First-principles data

monoclinic Ba2Ga2Al2Se7S in Cm / r2SCAN meta-GGA / static dielectric constant ε0: 9
trigonal LiRhS2 in P-3m1, +4.5% [0001]/[1-100] shear strain / DFT (PBEsol) (remark: doubtful) / static dielectric constant ε0: 19
MgGa2HfO6 in R3 / r2SCAN+D3(BJ) / static dielectric constant ε0: 15
orthorhombic Ca3CdO4 in Pmmm, biaxially strained by -0.5% in the (001) plane / r2SCAN meta-GGA / static dielectric constant ε0: 15
Zn2PtO4 in Cmmm / r2SCAN meta-GGA / static dielectric constant ε0: 14
BeZnTe2 in P-4m2, +1.6% uniaxial strain along [110], other dimensions held / DFT (PBEsol) / static dielectric constant ε0: 10
rhombohedral Sb2ScAlO6 in R3m / DFT (PBEsol) / static dielectric constant ε0: 15
triclinic K2Sb2STe2Se in P1 / r2SCAN meta-GGA / static dielectric constant ε0: 16